Calculated properties

r2SCAN run on TlBO₂ (thallium metaborate) [No. 76] finished: distance to the next valence band = 0.00 eV
r2SCAN+rVV10 run on Cs₃TlW₂S₈ [No. 164] finished: distance to the next valence band = 0.08 eV
r2SCAN+rVV10 run on C₁₀H₈BiCl₃N₂ [No. 2] finished: distance to the next valence band = 0.05 eV
r2SCAN+rVV10 run on C₆H₁₆ClN [No. 159] finished: distance to the next valence band = 0.00 eV
r2SCAN+rVV10 run on Cs3Ge2Br9 [P3m1] finished: distance to the next valence band = 0.91 eV
r2SCAN+rVV10 run on C₃H₆N₈ [No. 2] finished: distance to the next valence band = 0.07 eV
r2SCAN+rVV10 run on La(OH)Br2 [P21/m] finished: distance to the next valence band = 0.03 eV
r2SCAN run on MgZrSe₂ [No. 194] finished: distance to the next valence band = 0.00 eV
r2SCAN+rVV10 run on Na₂SrZrCl₈ [No. 10] finished: distance to the next valence band = 0.05 eV
r2SCAN+rVV10 run on RbAc₂PaS₆ [No. 146] finished: distance to the next valence band = 0.11 eV
r2SCAN run on TaFeRuAl [No. 216] finished: distance to the next valence band = 0.00 eV
r2SCAN run on LiSc2TaN4 [Fmm2] finished: distance to the next valence band = 1.61 eV
r2SCAN run on ZnSeO₃ (zinc selenite) [No. 14] finished: distance to the next valence band = 0.00 eV
r2SCAN run on Pb₂(BO₃)F [No. 176] finished: distance to the next valence band = 0.00 eV
r2SCAN run on trirutile-type magnesium bismuthate finished: distance to the next valence band = 0.26 eV
r2SCAN run on CuGaTeS [No. 9] finished: distance to the next valence band = 0.08 eV